Simulation summary

With HSE06 on r2SCAN geometries, we obtain for an O atom (bonded to 2 In and 1 Ga at 1.88 to 2.16 Å) in amorphous InGaZnO4 (defect-free, quenched sample 5) (remark: such values missed their lab check; a learned potential made the glass) a ¹⁷O quadrupole coupling C_Q (eQV_zz/h) of 4.46 MHz.